Calculated properties

the gas-phase ion-pair formation e⁻ + acac → CH3C(O)CHCO⁻ + CH3⁺ + e⁻, parent molecule: the neutral radical of the acetylacetonato ligand by r²SCAN-D4//ωB97X-D3(BJ) (remark: not checked against measurements) => 0 K thermochemical limit for the reaction 10.40 eV
(0001)-oriented α-Al2O3 with a hydroxylated surface, 15.3 bridge-bonded OH per nm², reaction O-H* + O-SiH3* → (O)2SiH2* + H2 (later ligand exchange; following O-H* + SiH3(NiPr2) → O-SiH3* + HNiPr2; the grafted Si is bonded to one O of the surface), A = 1.37 nm² per surface cell by transition-state theory on RPBE//r²SCAN+rVV10 (remark: r2SCAN+rVV10 missed its lab check on barriers) => log k (base 10, s⁻¹), 100 °C -5.2, log k (base 10, s⁻¹), 200 °C -1.5, log k (base 10, s⁻¹), 300 °C 0.9, log k (base 10, s⁻¹), 400 °C 2.6
rutile SnO2 (P42/mnm), Y on Sn's site, charge -1, no free-carrier scattering, 1e20 defects/cm³ by HSE06 (partly with r²SCAN force constants) + T-matrix and Boltzmann transport (remark: the same calculation in r2SCAN missed its lab check on dopants that give free carriers; the defect's scattering is probably a little low) => average defect scattering rate of 1.5 THz phonons from the force-constant difference alone 0.55 ns⁻¹, average defect scattering rate of 2 THz phonons from the force-constant difference alone 6.5 ns⁻¹, average defect scattering rate of 3 THz phonons from the force-constant difference alone 43 ns⁻¹, average defect scattering rate of 4 THz phonons from the force-constant difference alone 33 ns⁻¹, average defect scattering rate of 6 THz phonons from the force-constant difference alone 49 ns⁻¹, average defect scattering rate of 8 THz phonons from the force-constant difference alone 68 ns⁻¹
TiO2(110) (rutile, initially clean) following 1:2 O-to-F exchange of 0.9 O/nm², surface area of 1.15 nm² per cell by HSE06//r²SCAN+rVV10 (remark: a rebuilt layer, which a real surface needn't reach; sensitive to the slab's thickness) => shift of the vacuum level from the unmodified surface, relative to the potential deep in the slab 0.32 eV
Al on Ga's site near the interface of amorphous HfO2 on amorphous InGaZnO4, 1.0 Å into the amorphous InGaZnO4 from interface 1 by HISS (remark: one site in one model; shallow levels aren't counted) => q for E_VBM ≤ EF ≤ E_CBM in a-InGaZnO4 0.00 e
aqueous cleavage of the Si-N bond of Si(OH)2-NH in the ring Si(OH)2NH(SiH2NH)3 (a cluster model of silicon nitride) by F⁻, 3 additional explicit water molecules, 1 M etchant, associative pathway, not the lowest path found by PBE0-D3(BJ)/SMD//B3LYP-D4 (remark: this method missed its lab check; ωB97M-V's Si-N barriers are far below those from measured etch rates) => overall free-energy barrier ΔG‡ (25 °C, largest climb from the reactants or any earlier minimum) 77.1 kJ mol⁻¹
aqueous species GeH(GeH3)(OH)–GeH3, reactant, before attack at the bond written as a dash by B3LYP-D4/C-PCM => Ge–Ge distance to the leaving group 2.443 Å
two-atom system of uncharged C and I in free space, lowest electronic state obtained, classical binary collision, repulsive part of the potential only, energy in the centre-of-mass frame by scalar-relativistic LDA (remark: not checked against measurements) => momentum-transfer cross section at 100 eV 3.03 Å², momentum-transfer cross section at 300 eV 1.70 Å², momentum-transfer cross section at 1000 eV 0.798 Å², momentum-transfer cross section at 3000 eV 0.344 Å²
gas-phase dissociation HfCp(OMe)2⁺ → Hf(OMe)2 + Cp⁺ by ωB97M-V//ωB97X-D3(BJ) (remark: not checked against measurements) => D(0 K) 6.81 eV
bare molybdenum(110), reaction AlEt3 → AlEt2* + Et* (AlEt3 = triethylaluminium) at a full inhibitor layer of (dimethylamino)trimethylsilane (bound by SiMe3(NMe2) → SiC5H14N* + ½ H2; 2.0 per nm²), less one molecule per cell,, A = 1.54 nm² per cell by r²SCAN+rVV10 => length of the reacting Al–C bond in the transition-state structure 2.95 Å, length of the reacting Al–Mo bond in the transition-state structure 2.60 Å, length of the reacting C–Mo bond in the transition-state structure 2.27 Å
the gas-phase ion-pair formation e⁻ + Si(NH2)3 → Si(NH2)2⁺ + NH2⁻ + e⁻ by CCSD(T)//ωB97X-D3(BJ) (remark: not checked against measurements) => 0 K thermochemical limit for the reaction 9.91 eV
elemental silicon, Ge-S pair (Ge_{Si}–S_{Si}), charge 0, atom: Ge with 3 Si at 2.35 to 2.37 Å and 1 S at 2.77 Å, part of the defect by HSE06 ΔSCF on r²SCAN geometries (remark: such values missed their lab check; one k-point can split like atoms by about 0.3 eV; less sure, as charge may have moved towards the hole) => ΔEB(Ge 2p) relative to Ge_Si (q = 0) -0.58 eV
gas-phase dissociative ionization e⁻ + W(NtBu)(NMe2) → W(NMe2)⁺ + NtBu + 2 e⁻ by r²SCAN-D4//ωB97X-D3(BJ) (remark: not checked against measurements; a ground state's spin is unsure) => 0 K thermochemical limit for the reaction 11.55 eV
F2 adsorbate on the unpassivated Ta-terminated θ-TaN(0001) surface, coverage 1.12 per nm², reacted: split into 2 × F (on Ta), 1 F-F bond opened by RPBE (remark: the same calculation in r2SCAN+rVV10 missed its lab check; the surface is metastable, as it has a lower form) => reaction energy for chemisorption from the gas, with reaction at the surface (negative = exothermic) -8.98 eV
Si-Si bond cleavage in Si(OH)2F-SiH3 (a cluster model of silicon) by OH⁻ in aqueous solution, microsolvated by 3 extra waters, 1 mol/L etchant, associative route by ωB97M-V/C-PCM//B3LYP-D4 (remark: this method missed its lab check) => overall free-energy barrier ΔG‡ (25 °C, largest climb from the reactants or any earlier minimum) 38.9 kJ mol⁻¹, log10 of the Eyring rate constant per bond (s⁻¹) at 25 °C and 1 M etchant 6.0
InP(100)-(2×2), ending in P dimers with one H each, etch step *PH + HF(g) → F (on 2 In) + *PH-H (HF splitting its H-F bond), surface area of 1.39 nm² per cell by r²SCAN+rVV10 => zero-point energy correction to the activation barrier, relative to the adsorbed state -0.04 eV, ZPE correction to the transition-state energy (vs. separated reactants) 0.00 eV, zero-point energy contribution to the adsorption energy prior to reaction 0.05 eV, ZPVE correction to ΔE_rxn (product relative to separated reactants) 0.01 eV